Computed values

At the r²SCAN level, a Ga atom (bonded to 5 O; 3.18 Å from the defect) at an O vacancy (charge +2; the missing O was bonded to 2 In and 1 Ga; nearest metals Ga at 2.4 Å, In at 2.5 Å, In at 2.5 Å, Ga at 3.0 Å and Zn at 3.1 Å) in amorphous InGaZnO4 (remark: such values missed their lab check; a learned potential made the glass) shows a ⁷¹Ga C_Q of 5.2 MHz and an asymmetry η_Q of the quadrupole coupling tensor of 0.46. At the HSE06 level, a N_O-Mg_Si pair in α-quartz silicon dioxide (P3_221) (charge 0, spin 1/2, about C1 symmetry, nucleus: N with 1 O at 1.34 Å, 1 Si at 1.79 Å and 1 Mg at 2.10 Å, part of the defect and with the most spin) shows a ¹⁴N principal hyperfine coupling constant (smallest in magnitude) of -3.80 MHz, a ¹⁴N principal hyperfine coupling constant (middle by magnitude) of -5.82 MHz, a principal ¹⁴N hyperfine coupling constant of largest magnitude of 109 MHz and a core-polarization contribution to the ¹⁴N isotropic hyperfine coupling constant of -37.1 MHz.